Computed values

Cd₂HgZnSe₃S (No. 25) / optB88-vdW (remark: doubtful: it includes the strain energy of another functional's geometry) / Cd₂HgZnSe₄–Cd₂HgZnS₄ mixing energy (Pmm2 endmembers as reference): 2.592 meV atom⁻¹